DFT results

formula, symmetry, system, theory, remark, electronic density of states near the Fermi level (within about 0.4 eV) [states/eV per atom]
A15 Ti3Pt, -, "Hf at the Ti position (Hf_Ti), 1 in 24", DFT (PBEsol), -, 1.124
zirconium titanium platinum silicide Zr2TiPtSi4, "Pm, #6", "neutral vacant Si site (Va_Si) (next to 2 Pt, 2 Si, 2 Ti and 3 Zr), 32-atom cell", r2SCAN meta-GGA, "doubtful: the average over energy may be far from the value at the Fermi level itself, and can even change the other way", 0.505
MgGeNSb, "P3m1, #156", "neutral native Ge interstitial (Ge_i), 36-atom cell", DFT (PBEsol), -, 0.144
C54 TiSi2, Fddd, "neutral Si vacancy, 36-atom cell", DFT (PBEsol), -, 0.447
TaW3Se4Te4, "P3m1, #156", -, DFT-LDA, -, 0.235
tantalum tungsten nitride Ta3WN4, "P-6m2, #187", "Bi at the Ta position (Bi_Ta) (site 2 of 2), 1 in 12", r2SCAN meta-GGA, -, 0.239
tantalum molybdenum tin selenide TaMo2SnSe8, "P-6m2, #187", -, DFT (PBE), -, 0.369
copper selenide Cu3Se2, "Cm, #8", "Te at the Se position (Te_Se), 1 in 12", SCAN, doubtful, 0.563